Crystal, Case, Functional, Remark, Proportion of the vibrational mode's kinetic energy localised on one phosphorus atom 2.25 Å from the defect's phosphorus, Proportion of the vibrational mode's kinetic energy localised on one phosphorus atom 2.23 Å from the defect's phosphorus, Kinetic energy distribution (KED) fraction for one of the two P atoms in the defect, Proportion of the vibrational mode's kinetic energy localised on one phosphorus atom 2.17 Å from the defect's phosphorus, E_kin(atom)/E_kin(mode) for the other of the two P atoms in the defect, Proportion of the vibrational mode's kinetic energy localised on one phosphorus atom 2.22 Å from the defect's phosphorus
zinc-blende indium(III) phosphide, "P_In-P_In pair, charge -2, C1 symmetry, local vibrational mode: the 7th highest of 10 found about its light atoms, mostly of atoms other than the defect's P and P, in a phonon gap", DFT (r2SCAN), further local modes may be missing, 0.49, 0.08, 0.05, 0.05, 0.03, 0.03